Computed values

harmonic transition-state theory on r²SCAN+rVV10//rev-vdW-DF2 gives HCOOH* → COOH* + H* on Cp-precovered Ir(211) (1.6 Cp/nm²) (lateral cell area: 1.82 nm²) (remark: the same calculation in rev-vdW-DF2 missed its lab check on clean surfaces' barriers; any barrier to entering the layer is left out) a decadic logarithm of the reactive sticking coefficient at 300 °C in the absence of blocking by the layer of 0.0. harmonic transition-state theory on r²SCAN+rVV10//rev-vdW-DF2 gives SiH2I2* dissociation to SiHI2* and H* on CH3CH(CH3)O-precovered (4.4 nm⁻²), Si-terminated C54-TiSi2(111) (lateral cell area: 1.36 nm²) (remark: the same calculation in rev-vdW-DF2 missed its lab check on clean surfaces' barriers; the layer has a lower arrangement that the search missed; the surface itself rearranges; counts from the reactant's rearranged layer; the top may be too high, as its layer is in a higher form than the reactant's; the search may have missed a lower arrangement of the layer) a decadic logarithm of the reactive sticking coefficient at 300 °C in the absence of blocking by the layer of -21.3. harmonic transition-state theory on r²SCAN+rVV10//rev-vdW-DF2 gives H2* → 2 H* on Al/Ni-terminated NiAl(110) with 4.3 N(CH3)2 per nm² preadsorbed (lateral cell area: 0.94 nm²) (remark: the same calculation in rev-vdW-DF2 missed its lab check on clean surfaces' barriers; the barrier may be far too high, as the path may not begin at the reactant's lowest pose; any barrier to entering the layer is left out) a decadic logarithm of the reactive sticking coefficient at 300 °C in the absence of blocking by the layer of -1.6. harmonic transition-state theory on RPBE//rev-vdW-DF2 predicts that the reaction Cu(hfac)2* → Cu(hfac)* + hfac* on Al/Cu-terminated θ-CuAl2(101) (hfac: hexafluoroacetylacetonate) (remark: the program warned about an electronic state; it probably has a faster way to split; no saddle was found on the path; further bonds break past the saddle) has a log10 of the reactive sticking coefficient at 300 °C of 0.0. harmonic transition-state theory on RPBE//rev-vdW-DF2 gives the splitting of Si3H8* into SiH3SiH2* and SiH3* on the silicon-terminated (110) face of Mo3Si already carrying 17.0 adsorbed oxygen atoms per square nanometer (lateral cell area: 1.35 nm²) (remark: the layer has a lower arrangement that the search missed; the surface itself rearranges; the program warned about an electronic state; counts from the reactant's rearranged layer; the top may be too high, as its layer is in a higher form than the reactant's; the search may have missed a lower arrangement of the layer; may include a further rebuilding of the surface; no saddle, and the path may rise further) a decadic logarithm of the reactive sticking coefficient at 300 °C in the absence of blocking by the layer of -35.0. harmonic transition-state theory on rev-vdW-DF2 gives the Si3H8* → SiH3SiHSiH3* + H* step on Si-terminated NbSi2(10-12) at a CH3 precoverage of 7.8 nm⁻² (lateral cell area: 1.53 nm²) (remark: this method missed its lab check on clean surfaces' barriers; the barrier may be too high, as the path starts above the reactants' lowest state; the surface itself rearranges; the layer rearranges into a higher form than its reference, and a lower one may exist; may include a further rebuilding of the surface) a decadic logarithm of the reactive sticking coefficient at 300 °C in the absence of blocking by the layer of -15.4. harmonic transition-state theory on r²SCAN+rVV10//rev-vdW-DF2 gives CH3CH(CH3)OH* → CH3CH(CH3)O* + H* on Rh(111) with 1.3 hfac ligands per nm² preadsorbed (1.57 nm² cell, hfac: hexafluoroacetylacetonate) (remark: the same calculation in rev-vdW-DF2 missed its lab check on clean surfaces' barriers; the barrier may be too high, as the path starts above the reactants' lowest state; any barrier to entering the layer is left out; the slab's lower magnetic state isn't used; may be too fast, as any rise to the separated fragments isn't counted) a decadic logarithm of the reactive sticking coefficient at 300 °C in the absence of blocking by the layer of -0.1. harmonic transition-state theory on r²SCAN+rVV10//rev-vdW-DF2 gives the reaction Ni(CO)4* → Ni(CO)3* + CO* on Ni-terminated δ-Ni2Si(100) (axes b < a < c) precovered with 4.8 I per nm² (lateral cell area: 1.05 nm²) (remark: the same calculation in rev-vdW-DF2 missed its lab check on clean surfaces' barriers; the saddle has no imaginary mode on a rigid slab; the layer rearranges into a higher form than its reference, and a lower one may exist; may be too fast, as any rise to the separated fragments isn't counted) a decadic logarithm of the reactive sticking coefficient at 300 °C in the absence of blocking by the layer of 0.0.